Calculated properties

| Formula | Space group | System | Theory | Remark | Result |
|---|---|---|---|---|---|
| low-density amorphous InGaZnO4 (5.53 g/cm³) | - | H atom (of a hydroxyl; nearest O at 0.973 and 1.96 Å; its O has Zn at 2.05 Å (which has 3 O), In at 2.14 Å (5 O)) at interstitial H (charge -1; as a hydroxyl; nearest metals Zn at 2.6 Å, In at 2.8 Å, Ga at 2.9 Å, Ga at 2.9 Å and In at 3.1 Å) | DFT (r2SCAN) | such values missed their lab check, which had only other elements; a learned potential made the glass; it may ionize in a larger cell; metals trap two of the electrons, and in HSE06 such forms are almost never as stable as charge +1 | ²H QCC (C_Q) 0.270 MHz; EFG tensor asymmetry 0.03 |
| pristine Ru(0001) | - | reaction TiI4 → TiI3* + I*, 1.01 nm² cell | r2SCAN+rVV10 | - | Bader charge of the reacting Ru atom at the transition state 0.01 e; Bader charge of the reacting Ti atom at the transition state 1.32 e; Bader charge of the reacting I atom at the transition state -0.26 e |
| the reaction Mo((CH3)3CN)2(N(CH3)2)* → Mo((CH3)3CN)(N(CH3)2)* + (CH3)3CN* on Mo(110) | - | - | RPBE//rev-vdW-DF2 | the saddle has no imaginary mode on a rigid slab | forward barrier E_a,fwd, referenced to the adsorbed reactant 0.39 eV |
| the gas-phase dissociative electron attachment e⁻ + CrF4 → CrF3⁻ + F | - | - | CCSD(T)//ωB97X-D3(BJ) | not checked against measurements; some of this molecule's thresholds have a large triples correction | minimum energy thermochemically required for the reaction at 0 K 1.38 eV |
| aqueous silicon nitride etch step in which water breaks the Si-N bond of the model cluster SiF3-N(SiH3)2 with the help of F⁻ | - | 3 further explicit waters, etchant at 1 mol/L, associative path | r2SCAN-D4/SMD//B3LYP-D4 | this method missed its lab check | G(INT4, adduct) − G(separated reactants) at 25 °C -24.0 kJ mol⁻¹; Gibbs free energy of the fifth intermediate (adduct) relative to the separated reactants at 25 °C 9.5 kJ mol⁻¹; Gibbs free energy of the product complex relative to the separated reactants at 25 °C -35.7 kJ mol⁻¹ |
| an isolated pair of neutral H and Ag atoms | - | lowest electronic state found, relative to the separate atoms | scalar-relativistic LDA | not checked against measurements | E_int at R = 0.25 Å 615.2 eV; E_int at R = 0.3 Å 419.5 eV; E_int at R = 0.35 Å 292.0 eV; E_int at R = 0.4 Å 205.6 eV; E_int at R = 0.45 Å 146.3 eV; E_int at R = 0.5 Å 105.2 eV |
| CH2C(CH2)NCHC adsorbed on Ni-terminated δ-Ni2Si(100) (axes b < a < c) | - | - | rev-vdW-DF2 | the surface itself rearranges | adsorbate net charge from Bader charge analysis -1.74 e; ΔΦ (after minus before adsorption) at one adsorbate per 1.05 nm² -0.60 eV; highest harmonic wavenumber of the adsorbate 3126 cm^-1 |
| TiN(111), with a full layer of O in the places of the next N, after adsorbing 3.2 F per nm² | - | 0.93 nm² cell | r2SCAN+rVV10 | a rebuilt layer, which a real surface needn't reach | Φ 5.88 eV; shift in work function (ΔΦ) caused by the surface modification 0.25 eV |
| surface reaction Rh(CH2CHCH2)2(CH2CCH2)(a) → Rh(CH2CHCH2)2(a) + CH2CCH2(a) on Si-terminated MnP-structured RhSi(011) (axes b < a < c) | - | - | rev-vdW-DF2 | this method missed its lab check | forward barrier E_a,fwd, referenced to the adsorbed reactant 0.70 eV |
| OH-terminated a-WO3 (4.1 OH/nm²) as a model for tungsten native oxide | - | reaction Hf(OtBu)4 → Hf(OtBu)3* + OtBu* (Hf(OtBu)4 = tetrakis(tert-butoxo)hafnium), 1.46 nm² cell | r2SCAN+rVV10 | one patch of a glass that a learned potential made | Bader charge of the reacting W atom at the transition state 3.10 e; Bader charge of the reacting Hf atom at the transition state 2.64 e |
| aqueous-phase HF2⁻-induced Zn–O cleavage of Zn(OH)(H2O)2–OSn(OH)3 (a cluster representing an oxide of In, Ga, Zn or Sn, such as IGZO or ITO) | - | 3 further explicit waters, etchant at 1 mol/L, a path on which the metal first binds the new group | ωB97M-V/SMD//B3LYP-D4 | this method missed its lab check; includes the metal's uptake of water; the metal may hold too few waters; forms with a further bridge, which can be much lower, were left out | ΔG_RC relative to isolated reactants (T = 25 °C) -92.0 kJ mol⁻¹; Gibbs free energy of the first transition state (Zn-F bond formation) relative to the separated reactants at 25 °C -87.1 kJ mol⁻¹; ΔG(INT1) at 25 °C relative to separated reactants (scissile bond intact, incoming non-water ligand coordinated to the metal) -118.5 kJ mol⁻¹; ΔG‡(TS2) with respect to the separated reactants for Zn–F bond formation at 25 °C -102.4 kJ mol⁻¹; ΔG(IM2) relative to isolated reactants (bond unbroken, new metal-bound group other than H₂O, T = 25 °C) -115.2 kJ mol⁻¹; TS3 free energy vs. free reactants (Zn-O bond rupture, 25 °C) -84.7 kJ mol⁻¹ |
| MnP-type NiSi | Pnma | Cd on Ni's site | DFT (PBEsol) | not checked against measurements | algebraically smallest eigenvalue of P_ij, the elastic dipole tensor (positive if the crystal expands) 11.8 eV; P_2, elastic dipole tensor eigenvalue with P_1 ≤ P_2 ≤ P_3 (positive for expansion) 15.8 eV; P_1 (elastic dipole principal values ordered P_1 ≥ P_2 ≥ P_3, positive for dilatation of the crystal) 15.8 eV |
| amorphous Ga-Zn oxide (Ga:Zn = 1:1) | - | Zn atom (bonded to 4 O; 3.70 Å from the defect) at an O vacancy holding one H (charge -1; as H on metal; the missing O was bonded to 3 Ga; nearest metals Ga at 1.8 Å, Ga at 1.9 Å, Ga at 2.3 Å, Zn at 3.1 Å and Zn at 3.2 Å) | DFT (r2SCAN) | such values missed their lab check; a learned potential made the glass; metals trap two of the electrons, and in HSE06 such forms are almost never as stable as charge +1 | nuclear quadrupole coupling constant C_Q of ⁶⁷Zn 22.2 MHz; EFG tensor asymmetry 0.77 |
| iridium (111) surface, bare before adsorption, with 7.9 × 10¹⁴ I atoms/cm² adsorbed | - | reaction I(g) → I(surface), 0.76 nm² cell | rev-vdW-DF2//r2SCAN+rVV10 | r2SCAN+rVV10 missed its lab check | avg. reaction energy, zero to current coverage -2.41 eV |
| In2O3 with an amorphous structure | - | O atom (bonded to 4 In at 2.14 to 2.23 Å) (the higher in coupling of 2 such), defect-free, quenched sample 3 | DFT (r2SCAN) | such values missed their lab check; a learned potential made the glass; the sign means little, as η is near 1 | nuclear quadrupole coupling constant C_Q of ¹⁷O 1.60 MHz; EFG tensor asymmetry 0.92 |
| substitutional Mo on the Ti site in amorphous Ti47N33O20 | - | mean over sites | DFT (r2SCAN) | a learned potential made the glass | q_Bader(Mo) 1.16 e; volume assigned to molybdenum by Bader partitioning of the charge density 13.3 Å3; Mo magmom 0.0 μB; d_min(Mo–X), X = any neighbouring atom 2.06 angstrom |
| monolayer MoS2 | - | 1.40 nm² cell | HSE06//r2SCAN+rVV10 | - | E_HOMO of the slab (vs. vacuum level) -6.38 eV; conduction band minimum of the slab relative to vacuum -4.23 eV |
| gas-phase reaction TeH(OEt) → TeH(OH) + C2H4 | - | - | r2SCAN-D4//PBE0-D3(BJ) | not checked against measurements | ΔH^‡(298 K), single step 213.3 kJ mol⁻¹ |
| gaseous PCl2(OSiMe3) | - | name: dichloro(trimethylsiloxy)phosphine | ωB97M-V//ωB97X-D3(BJ) | not checked against measurements | ionization energy without geometry relaxation 9.79 eV; adiabatic ionization energy (AIE) 8.88 eV; adiabatic electron affinity E_ea 0.88 eV; vertical electron detachment energy of the anion 3.11 eV |
| isolated Cu atom adsorbed on the basal plane of single-layer 1T-PtSe2 | - | unreacted with the surface | DFT (PBEsol) | the same calculation in r2SCAN+rVV10 missed its lab check | −E_ads, relative to the free atom (positive for stable adsorption) 2.16 eV |
| polar orthorhombic (Pca21) ZrO2 with La on 3.12% of the cation sites and Nb on 3.12% of the cation sites | - | stress-free, one quasi-random Zr30LaNbO64 cell | r2SCAN+rVV10 | - | V per cation 34.21 Å3; average polar anion displacement relative to the fluorite structure 0.285 angstrom |
| gaseous NiCl2(OMe2) | - | name: dichloro(dimethyl ether)nickel | binary-encounter-Bethe (BEB) theory on Hartree-Fock orbitals with an ωB97M-V threshold | not checked against measurements; Hartree-Fock's electronic state may differ from DFT's | total electron-impact ionization cross section Q_ion(12 eV) 0.192 Å²; total electron-impact ionization cross section Q_ion(15 eV) 1.83 Å²; total electron-impact ionization cross section Q_ion(20 eV) 5.00 Å²; total electron-impact ionization cross section Q_ion(30 eV) 9.84 Å²; total electron-impact ionization cross section Q_ion(50 eV) 14.2 Å²; total electron-impact ionization cross section Q_ion(70 eV) 15.3 Å² |
| gaseous RuCl3(NH2) | - | name: amidotrichlororuthenium | CCSD(T)//ωB97X-D3(BJ) | not checked against measurements; a ground state's spin is unsure | adiabatic electron affinity E_ea 3.40 eV; vertical electron detachment energy of the anion 4.05 eV |
| alpha-quartz SiO2 | P3221 | P on Si's site next to a vacancy of Si, charge 0, spin 1/2, about C1 symmetry, nucleus: O with 2 Si at 1.67 Å, part of the defect, 2.86 Å from the atom with the most spin | PBEsol on HSE06 geometries | - | ¹⁷O hyperfine coupling (A_xx + A_yy + A_zz)/3 0.65 MHz; anisotropic ¹⁷O hyperfine coupling constant b (A∥ = a + 2b) -0.33 MHz; quadrupolar coupling constant χ of oxygen-17 -7.58 MHz; spin density integrated over the atom's Voronoi cell -0.001 electrons |
| the reaction cyclo[CH2CH2CH2CHCH]* → cyclo[CH2CH2CHCHCH]* + H* on Si-terminated tetragonal MoSi2(112) | - | - | rev-vdW-DF2 | this method missed its lab check | forward barrier E_a,fwd, referenced to the adsorbed reactant 0.85 eV; E_TS − E(gas-phase reactant) -0.52 eV |
| Al_Hf–V_O complex at the 180° (010) domain wall in orthorhombic Pca2_1 Hf0.5Zr0.5O2 | - | with the tetragonal pattern kept and the polar layers in register, cations ordered in planes that alternate along c, charge +1, defect at (0, 0, 0) and (0.25, -0.25, 0.25) of the non-polar parent's cell, 3-fold O site, one defect per 53 Å² of wall | PBEsol on r2SCAN+rVV10 geometries | not checked against measurements; the defect partly reverses its neighbours; uncorrected for its images' field, which can attract the wall | magnitude of the defect energy difference between the two domains 0.638 eV |
| the reaction Co(Me-amd)2* → Co(CH3NC(CH3)NCH2)(Me-amd)* + H* on Co(0001) | - | Me-amd: N,N'-dimethylacetamidinate | rev-vdW-DF2 | this method puts whole depositions too far uphill | ΔE of reaction with adsorbates at infinite separation -0.06 eV |
| cadmoselite (CdSe) | - | substitutional Cu impurity at the Cd site | hybrid DFT (HSE06) | a further charge may be stable; this method missed its lab check | maximum stable charge state, q_max 0.00 e; lowest stable charge state -1 e |
| reaction TiCpCl3* → TiCl3* + (Cp)* on Si-terminated C54-TiSi2(111) | - | - | harmonic transition-state theory on RPBE//rev-vdW-DF2 | the surface itself rearranges; DFT didn't follow the whole path | log10 of the reverse rate constant in s⁻¹ at 300 °C, per site at unit coverages 1.0 |
| amorphous In-Ga oxide (In:Ga = 2:1) | - | metal with the most spin at an O vacancy (charge +1) | LAK on r2SCAN geometries | not checked against measurements; a learned potential made the glass; the isotropic part lacks core polarization; such forms are almost never the stable ones; most sites may ionize in a larger cell | isotropic ⁶⁹Ga hyperfine coupling (mean over 6 sites where that is Ga) 1814 MHz; isotropic ⁶⁹Ga hyperfine coupling (lowest of 6 sites where that is Ga) 1183 MHz; isotropic ⁶⁹Ga hyperfine coupling (highest of 6 sites where that is Ga) 2661 MHz; scatter (1σ) of the isotropic ⁶⁹Ga hyperfine coupling (over 6 sites where that is Ga) 588 MHz |
| Si | Fd-3m | interstitial C at the Frank partial of interstitial type, Burgers vector 1/3⟨111⟩, line along ⟨110⟩, fault plane (111), core structure: 5/7 ring, with every atom fourfold, one defect per 15.4 Å of line | dielectric-dependent r2SCAN hybrid on r2SCAN geometries | the same calculation in r2SCAN missed its lab check | E_b to the dislocation (q = 0, E_b > 0 attractive) 2.63 eV |
| O interstitial in amorphous In-Ga-O (In:Ga = 1:2) | - | at a site where it rests at charge 0 as a peroxide ion, with O bonded to Ga at 1.95 Å, In at 2.18 Å, and O bonded to In at 2.14 Å, In at 2.15 Å | hybrid DFT (HSE06) | a learned potential made the glass; not checked against measurements, and a related check on crystals missed; one site in one model; includes a lasting rearrangement of the glass | trap level E_t − E_v (0/-2) 2.09 eV |